Computed values

crystal & symmetry & functional & result \\
\hline
SrZnAl$_{3}$ & I4mm & r²SCAN & interband contribution to ε$_{2}$ at 3 eV 21; interband contribution to ε$_{2}$ at 5 eV 4.5 \\
Cs$_{2}$KTlAs$_{2}$ & Ibam & r²SCAN+rVV10 & enthalpy of formation -0.52 eV/atom \\
Ta$_{2}$OsB$_{2}$ & P4/mnc & r²SCAN & Re ε$_{r}$ at 633 nm wavelength 6.9; Im(ε) at 633 nm 20 \\
K$_{2}$BeSnCl$_{6}$ & R3 & r²SCAN with spin–orbit coupling & spin splitting of the valence band 4 meV; energy separation of the spin-split conduction bands 11 meV; spin-splitting parameter α of the conduction band 0.14 eV Å \\